DFT results

According to r2SCAN on HSE06 geometries, the complex formed by a silicon-site vacancy and a hydrogen interstitial defect in zinc-blende SiGe (an ordered alloy, charge 0, spin 1/2, about Cs symmetry, nucleus: Ge with 3 Si at 2.39 to 2.40 Å, with the most spin) (remark: the isotropic part lacks core polarization) has an a$_{iso}$(⁷³Ge) of -140 MHz and a ⁷³Ge axial hyperfine parameter b (defined by A∥ = a + 2b) of -20.8 MHz.
According to r2SCAN on HSE06 geometries, the complex formed by a vacancy and an oxygen interstitial defect in Ge (at the measured lattice, charge -1, spin 1/2, about Cs symmetry, nucleus: Ge with 4 Ge at 2.45 to 2.49 Å, 7.51 Å from the atom with the most spin) (remark: probably depends on the cell's size; sensitive to the k-mesh; the isotropic part lacks core polarization) has an a$_{iso}$(⁷³Ge) of -17.0 MHz and a ⁷³Ge axial hyperfine parameter b (defined by A∥ = a + 2b) of -1.16 MHz.
According to DD-PBE0 on HSE06 geometries, a vacancy of Ge in rutile GeO2 (space group P42/mnm) (charge 0, spin 1, about Cs symmetry, nucleus: Ge with 6 O at 1.73 to 2.17 Å, 2.96 Å from the atom with the most spin) (remark: a lower, rearranged state exists; the state is in doubt; the ground state is unsure; the isotropic part lacks core polarization) has an a$_{iso}$(⁷³Ge) of 5.99 MHz and a ⁷³Ge axial hyperfine parameter b (defined by A∥ = a + 2b) of -0.40 MHz.